First-principles data

crystal, system, method, remark, solution energy per atom at the most stable site relative to Br2 gas [eV]
an extra Br atom in amorphous TaN, "in one cell, at the most stable site, with nearby atoms Ta 2.55, N 2.81, N 2.84, N 2.86, Ta 2.86, Ta 2.92, Ta 3.00, Ta 3.06, Ta 3.14 Å away, without zero-point energy", DFT-r2SCAN, not checked against measurements; a learned potential made the glass, 0.06